First-principles data

clean GaAs (111)B substrate with the (2×2) surface structure, reaction Zn(C2H5)2(g) → ZnC2H5* + C2H5* (dissociative adsorption) at two atoms of one trimer (bare As and bare As), 1.66 nm² cell
functional: r²SCAN+rVV10
length of the newly formed Zn-As bond in the product: 2.43 Å
length of the newly formed C-As bond in the product: 1.98 Å